Compound & Space group & Method & Computed band-gap energy [eV] \\
\hline
platinum vanadium telluride PtVTe2 & P2_1/c & r²SCAN+rVV10 & 0.00 \\